Calculated properties

- HfSi thermal ALD on HfSi(210), Si-terminated (axes b < c < a), dosing HfF4, then SiH4, then H2, doses: 10 Pa for 2 s then 100 Pa for 10 s then 100 Pa for 10 s, with 5 s purges: a mean-field microkinetic model on RPBE//rev-vdW-DF2 (worse than guessing on published processes) (remark: this model missed its lab check; some by-products' volatility is assumed; no growth of HfSi; that may be false, as this functional puts deposition too far uphill) net number of Hf atoms deposited per unit area per cycle at 100 °C 0.00 atoms/nm², net number of Si atoms deposited per unit area per cycle at 100 °C 0.00 atoms/nm², net number of Hf atoms deposited per unit area per cycle at 200 °C 0.00 atoms/nm², net number of Si atoms deposited per unit area per cycle at 200 °C 0.00 atoms/nm², net number of Hf atoms deposited per unit area per cycle at 300 °C 0.00 atoms/nm², net number of Si atoms deposited per unit area per cycle at 300 °C 0.00 atoms/nm²